| Formula | Space group | System | Theory | Electron affinity [eV] |
|---|---|---|---|---|
| CaZnAs | C2/m | (010) facet, 12.6 Å film | r2SCAN | 2.73 |
| BaSO4 (barium sulfate) | Pnma | (001) facet, 3.6 Å film | r2SCAN | 1.50 |